Calculated properties

| crystal | symmetry | method | result |
|---|---|---|---|
| ZnAs2Te | R3m | PET-OMAD-S+D3(BJ) (machine-learned potential) | E_form 0.00 eV atom⁻¹ |
| In8AsPS4 | Amm2 | DFT-r2SCAN | D(E) averaged from about 0.4 eV below to about 0.4 eV above EF 0.235 states/eV per atom |